DFT results

We ran r2SCAN+rVV10 on InSbTe3 in Pnma and found that its mean Bader charge (In) is 0.82 e, its mean Bader charge (Sb) is 0.61 e and its mean Bader charge (Te) is -0.48 e.

We ran r²SCAN on Sr2MnPt3As4 in P-4m2 and found that its resistivity times mean free path along worst axis is 64.5 ×10⁻¹⁶ Ω m² and its spin polarisation of current is 30 %.

We ran r²SCAN on ScZr2TiCo2 in Ibam and found that its mean interband ε2 from 800 to 2500 nm is 23.

We ran r²SCAN on Ti2Ni2Cu3 in C2/m and found that its quadrupole coupling size (Ni) is 10.5 MHz and its highest NQR line (Ni) is 6.03 MHz.

We ran r²SCAN on Ca2NiIr4P3 in P-4m2 and found that its electrons per atom (filled shells, Ni 3d) is 8.8, its band centre from the Fermi level (filled shells, Ni 3d) is -2.23 eV, its electrons per atom (filled shells, Ir 5d) is 8.1, its band centre from the Fermi level (filled shells, Ir 5d) is -3.52 eV, its electrons per atom (filled shells, P 3p) is 3.7 and its band centre from the Fermi level (filled shells, P 3p) is -5.33 eV.

When C18H12F3NO3 in P-1 is calculated with HSE, the calculated band gap is 3.60 eV.

We ran r2SCAN+rVV10 on NaInAs in C2/m and found that its calculated least direct gap is 0.71 eV.

When Fe5Ni2Ir in I4/mmm is calculated with r²SCAN, the states at Fermi level with spin-orbit coupling is 0.74 per eV per atom and the cohesive energy with spin-orbit coupling is 4.89 eV/atom.

We ran r2SCAN+rVV10 on YbBr3 in C2/m and found that its calculated least direct gap is 0.38 eV and its calculated band gap with spin-orbit coupling is 0.17 eV.

We ran r2SCAN+rVV10 on AgIn3Se5 in P1 and found that its mean Bader charge (Ag) is 0.29 e, its mean Bader charge (In) is 1.12 e and its mean Bader charge (Se) is -0.73 e.

We ran r²SCAN on ZrTi2Nb2 in P2/c and found that its resistivity times mean free path along worst axis is 21.0 ×10⁻¹⁶ Ω m².

We ran r²SCAN on Sr2Mg3ZnGe4 in P-4m2 and found that its formation energy is -0.44 eV/atom.